Task: estimate the r²SCAN result for YNi4Pt (No. 216).
Answer: real part of the dielectric function at 633 nm -6.9 and imaginary dielectric function ε2(633 nm) 22

Task: estimate the r²SCAN result for HfTiInC (P63mc).
Answer: real part of the dielectric function at 633 nm 6.3 and imaginary dielectric function ε2(633 nm) 20

Q: What does r²SCAN give for SrAu5Al3 (No. 63)?
A: The real part of the dielectric function at 633 nm is -13 and the imaginary dielectric function ε2(633 nm) is 20.

Task: estimate the r²SCAN result for LaYIn6 (No. 123).
Answer: real part of the dielectric function at 633 nm -19 and imaginary dielectric function ε2(633 nm) 26